Computed values

Ni2CoSi in F-43m by HSEsol (remark: without LO-TO splitting) -> highest optical phonon frequency at Γ 319 cm-1